Simulation summary

[r²SCAN+rVV10] monoclinic Cs₃LiPu₂S₆ [C2/m, #12]: sizes of spin moments (with spin-orbit coupling, Pu) = 3.82 μB, net spin moment (with spin-orbit coupling) = 7.72 μB per formula unit
[DFT-r2SCAN] Hf3Zr3CoGa2 [P-62m]: sizes of spin moments (with spin-orbit coupling, Co) = 0.17 μB, net spin moment (with spin-orbit coupling) = 1.10 μB per formula unit
[r²SCAN+rVV10] monoclinic Zn₂MnTe₃ [Cc, #9]: sizes of spin moments (with spin-orbit coupling, Mn) = 4.33 μB
[r²SCAN+U] trigonal Sr₃Mn₂HfO₉ [P3̄m1, #164]: sizes of spin moments (with spin-orbit coupling, Mn) = 2.53 μB
[DFT-r2SCAN] monoclinic Ba₆Ca₂RuIr₃O₁₈ [Cm, #8]: sizes of spin moments (with spin-orbit coupling, Ru) = 1.36 μB
[r²SCAN+rVV10] rhombohedral Rb₄Ce₃SbSe₈ [R3̄m, #166]: sizes of spin moments (with spin-orbit coupling, Ce) = 1.00 μB, net spin moment (with spin-orbit coupling) = 0.99 μB per formula unit
[r²SCAN+rVV10] monoclinic RbUOSe₂ [P2₁/m, #11]: sizes of spin moments (with spin-orbit coupling, U) = 0.76 μB
[DFT-r2SCAN] monoclinic AmI₂·2H₂O [C2/c, #15]: sizes of spin moments (with spin-orbit coupling, Am) = 6.32 μB, net spin moment (with spin-orbit coupling) = 6.87 μB per formula unit
[r²SCAN+rVV10] Ag2OsCl6 [R-3]: sizes of spin moments (with spin-orbit coupling, Os) = 1.02 μB
[r²SCAN+U] monoclinic Na₃Ba₂NpO₆ [C2/m, #12]: sizes of spin moments (with spin-orbit coupling, Np) = 1.71 μB, net spin moment (with spin-orbit coupling) = 1.87 μB per formula unit
[r²SCAN+U] cubic KTl₂CrF₆ [Fm3̄m, #225]: sizes of spin moments (with spin-orbit coupling, Cr) = 2.40 μB, net spin moment (with spin-orbit coupling) = 3.00 μB per formula unit
[DFT-r2SCAN] orthorhombic Cr₆Rh₅Ir [Immm, #71]: sizes of spin moments (with spin-orbit coupling, Cr) = 2.86 μB
[DFT-r2SCAN] monoclinic BaZnNpO₅ [C2/c, #15]: sizes of spin moments (with spin-orbit coupling, Np) = 0.93 μB
[r²SCAN+rVV10] orthorhombic Y₅AlBi₂ [Pnma, #62]: sizes of spin moments (with spin-orbit coupling, Y) = 0.16 μB, net spin moment (with spin-orbit coupling) = 1.95 μB per formula unit
[DFT-r2SCAN] Ra2PtCmO6 [Fm-3m]: sizes of spin moments (with spin-orbit coupling, Pt) = 0.13 μB, sizes of spin moments (with spin-orbit coupling, Cm) = 5.79 μB, net spin moment (with spin-orbit coupling) = 5.94 μB per formula unit
[r²SCAN+rVV10] orthorhombic KCuPaSe₃ [Cmcm, #63]: sizes of spin moments (with spin-orbit coupling, Pa) = 0.89 μB